Sc substituting for Ta in ZrTaIr2Si2 (P21/m) (1 in 4) was studied in DFT-PBEsol, where its ΔE_sub equals -0.90 eV. Within DFT-PBEsol, PbCdSn₂SeS₃ (No. 8) is found to have a G_Hill of 24.95 GPa, an E_VRH of 65.60 GPa, a Γ-point frequency of the computational cell's topmost phonon branch of 227.1 cm-1, a Poisson's ratio (Voigt–Reuss–Hill average) of 0.315, an isotropic aggregate VP of 3.817 km s⁻¹ and a transverse elastic wave velocity in the polycrystal of 1.985 km s⁻¹. Within DFT-r2SCAN, the (11-20) surface of In4GaAs3Sb2 (R3m) (8.7 Å film) is found to have an IP of 4.97 eV. Within DFT-r2SCAN, the (001) Li₂AuSn₂ surface (No. 141) (4.9 Å thick) is found to have a work function Φ of 3.40 eV. Within PET-MAD-S 1.6 (machine-learned potential), a neutral Mo vacancy in HfMoGa₆ (No. 123) (relative to the pure elements, supercell of 32 atoms) is found to have an E_form of 0.20 eV. Within DFT-r2SCAN, KCd₂F₅ (No. 71) is found to have an a-axis lattice constant of 3.482 Å, a lattice constant b of 5.677 Å and a c of 11.81 Å. Ta₂V₂Si₄As₃P (No. 107) was studied in SevenNet-0 (machine-learned potential), where its transverse elastic wave velocity in the polycrystal equals 2.322 km s⁻¹ and its Debye temperature (elastic) equals 314.8 K. Cd₃NiAu₂ (No. 123) was studied in DFT-r2SCAN, where its DOS within ~0.4 eV of EF equals 0.373 states/eV per atom. Within PET-MAD-S 1.6+D3(BJ) (machine-learned potential), Ge-site P (site 1 of 5) in Sn₅Ge₅Si₂ (No. 156) (1 out of 15) is found to have a ΔE_sub of 0.13 eV. Within r²SCANh, a neutral Mo-on-W antisite (next to 6 Te) in W₃MoS₆Te₂ (No. 187) (supercell of 36 atoms) is found to have a calculated electronic gap between occupied and empty levels of 0.188 eV. Within DFT-PBEsol, O-site H (site 2 of 4) in YTiSi₂O₇ (No. 5) (x_H = 7.14%) is found to have a net spin magnetic moment per cell of 3 μB and a largest local spin magnetic moment μ_spin of 1.026 μB. A neutral Pt-on-Pd antisite in PtPdSi (No. 129) (relative to the pure elements, supercell of 24 atoms) was studied in rev-vdW-DF2 (remark: doubtful: it includes the strain energy of another functional's geometry), where its E_form equals 0.17 eV.